DFT results

compound & space group & case & method & result \\
\hline
BaMgAg & P4/nmm & - & DFT (LDA) & density of states within about 0.2 eV of the Fermi level 0.809 states/eV per atom \\
Nb2Al & I4/mmm & - & DFT (r2SCAN) & density of states within about 0.2 eV of the Fermi level 1.018 states/eV per atom; mean Fermi velocity 2.826 10⁵ m/s; shear modulus (Hill average) 48.05 GPa; Young's modulus (Hill average) 130.8 GPa; elastic constant C11 218.0 GPa; elastic constant C12 151.6 GPa \\
tetragonal BaRu2SiP & I4mm, #107 & - & PBEsol+SOC & density of states within about 0.2 eV of the Fermi level 0.396 states/eV per atom \\
trigonal TaHf2S4Se2 & P3m1, #156 & - & DFT (LDA) & density of states within about 0.2 eV of the Fermi level 0.358 states/eV per atom \\
Nb2V2C3N & R-3m & - & optB88-vdW & density of states within about 0.2 eV of the Fermi level 0.412 states/eV per atom \\
rhombohedral ReAgF6 & R-3, #148 & - & OFR2 & density of states within about 0.2 eV of the Fermi level 0.804 states/eV per atom; spin polarisation near the Fermi level 100 %; largest spin moment on one atom 1.699 μB \\
cubic ScIr2Hf & Fm-3m, #225 & - & hybrid DFT (HSE06) & density of states within about 0.2 eV of the Fermi level 0.526 states/eV per atom; mean Fermi velocity 7.798 10⁵ m/s \\
InGaAlP3 & I4mm & - & DFT-PBEsol & density of states within about 0.2 eV of the Fermi level 0.300 states/eV per atom \\
tetragonal TaCuGa2 & P4/mmm, #123 & - & hybrid DFT (HSE06) & density of states within about 0.2 eV of the Fermi level 0.162 states/eV per atom; mean Fermi velocity 9.825 10⁵ m/s \\
cubic LiTmNiSn & F-43m, #216 & - & MS0 & density of states within about 0.2 eV of the Fermi level 2.161 states/eV per atom; mean Fermi velocity 0.450 10⁵ m/s; spin polarisation near the Fermi level -93.76 %; largest spin moment on one atom 1.693 μB \\
rhombohedral SrAlB2O6 & R-3, #148 & under 4 GPa pressure & r²SCAN+rVV10 & density of states within about 0.2 eV of the Fermi level 0.774 states/eV per atom \\
tetragonal SnCd3Se4 & I4/mmm, #139 & - & SOGGA11 & density of states within about 0.2 eV of the Fermi level 0.148 states/eV per atom \\